CaMg2SeS2 (space group Immm) was studied in PET-MAD-S 1.6 (machine-learned potential), where its formation energy equals -1.86 eV per atom.
HfNbC2 (space group P4/mmm) was studied in DFT-r2SCAN (remark: doubtful: it includes the strain energy of another functional's geometry), where its formation energy equals -0.94 eV per atom.